DFT results

## Ca2Pd9B6 (space group P6/mmm)
r2SCAN results
total magnetic moment per atom: 0.00 μB/atom